Computed values

With DFT (r2SCAN), we obtain for BiAu₄Ag (F4̄3m, no. 216) a PDOS(E_F) of silver 4d orbitals per eV per atom of Ag of 0.033, a PDOS(E_F) of gold 5d orbitals per eV per atom of Au of 0.074, a PDOS(E_F) of bismuth 6s orbitals per eV per atom of Bi of 0.020 and a PDOS(E_F) of bismuth 6p orbitals per eV per atom of Bi of 0.63.
With DFT (r2SCAN), we obtain for Fe2Ni9Zn (P4/mmm) a principal EFG component V_zz at the Fe site of 0.12 ×10²¹ V/m², a η of the EFG at Fe of 0.00, a principal EFG component V_zz at the Zn site of 0.34 ×10²¹ V/m², a η of the EFG at Zn of 0.00, a Zn quadrupolar coupling magnitude of 1.00 MHz and a Zn NQR frequency ν_NQR (highest line) of 0.300 MHz.
With DFT (r2SCAN), we obtain for Fe₃Sr₂O₃S₂ (Pbam, no. 55) an average Bader volume per Sr atom of 16.1 Å³, an average Bader volume per Fe atom of 10.3 Å³, an average Bader volume per O atom of 12.6 Å³ and an average Bader volume per S atom of 23.9 Å³.
With r²SCAN+rVV10, we obtain for In₅KCl₆ (C2/m, no. 12) an energy above the convex hull of 76 meV/atom, an E_coh per atom of 3.00 eV per atom and a ρ of 3.86 g/cm^3.
With DFT (r2SCAN), we obtain for Ir₂La₂Ca₃ (C2/m, no. 12) a Bader partial charge averaged over Ca sites of 1.05 e, a Bader partial charge averaged over La sites of 0.89 e and a Bader partial charge averaged over Ir sites of -2.47 e.
Calculations on Sn₆In₁₂Ag (R3̄, no. 148) with DFT (r2SCAN) yield a NN Ag–Sn separation of 3.16 angstrom and a NN In–Sn separation of 3.16 angstrom.
Calculations on MgCr₃S₆O₂₄ (R3, no. 146) with r²SCAN+U yield a principal EFG component V_zz at the Mg site of 0.145 ×10²¹ V/m², a η of the EFG at Mg of 0.00, a Mg quadrupolar coupling magnitude of 0.700 MHz and a Mg NQR frequency ν_NQR (highest line) of 0.210 MHz.
With hybrid DFT (HSE06), we obtain for RuTl₃Cl₇ (Cm, no. 8) a computed minimum direct band gap of 1.54 eV.
Calculations on PuRb₂Br₄Cl₂ (C2/m, no. 12) with r²SCAN+rVV10 yield an energy offset ΔE to the next same-spin valence band of 0.06 eV.
Calculations on Pd₅Sb (C2/m, no. 12) with DFT (r2SCAN) yield a cell volume per atom of 15.7 Å3/atom.
With hybrid DFT (HSE06), we obtain for Rb2MnU2Se6 (C2/m) a computed band-gap energy of 1.86 eV.
Calculations on YPS₄ (yttrium thiophosphate) (C2/m, no. 12) with r²SCAN+rVV10 yield an occupation n_4d per Y atom of 1.7, an occupation n_3p per P atom of 2.8, an occupation n_3p per S atom of 4.6 and a VBM-referenced center of mass of the occupied S 3p partial DOS of -2.28 eV.
With DFT (r2SCAN), we obtain for Sr3Zn3Bi (P63/m) an unscreened plasma frequency of 3.05 eV, a root-mean-square Fermi velocity of 5.39 ×10⁵ m/s, a resistivity–mean free path product (ρλ) of 30.4 ×10⁻¹⁶ Ω m², a lowest free-carrier plasma energy of 0.68 eV, a largest principal plasma frequency of 5.20 eV and a resistivity–mean free path product along the best axis of 10.5 ×10⁻¹⁶ Ω m².
With DFT (r2SCAN), we obtain for Ca6RhAg5 (Cmmm) a PDOS(E_F) of calcium 3d orbitals per eV per atom of Ca of 0.62, a PDOS(E_F) of rhodium 4d orbitals per eV per atom of Rh of 0.25 and a PDOS(E_F) of silver 4d orbitals per eV per atom of Ag of 0.024.
With DFT (r2SCAN), we obtain for hcp erbium an occupation n_5d per Er atom of 2.0 and a centre of gravity of the occupied Er 5d states with respect to the Fermi energy of -1.08 eV.
With DFT (r2SCAN), we obtain for Ga₃MoMg₂ (Cmcm, no. 63) a reflectivity at 450 nm of 47 %, a reflectivity at 550 nm of 48 %, a reflectivity at 633 nm of 46 % and a reflectivity at 650 nm of 47 %.